{"compound": "Mn4Ni3Pd", "space_group": "Im-3m", "system": "at 4 GPa", "method": "DFT-PBEsol", "density of states within about 0.4 eV of the Fermi level [states/eV per atom]": 0.810, "largest spin moment on one atom [μB]": 3.210}
{"compound": "trigonal ordered TiMoSe₀.₅Te₃.₅", "space_group": "P3m1", "system": "with the lattice vectors of W₂Mo₂SeTe₇", "method": "rev-vdW-DF2", "density of states within about 0.4 eV of the Fermi level [states/eV per atom]": 0.571}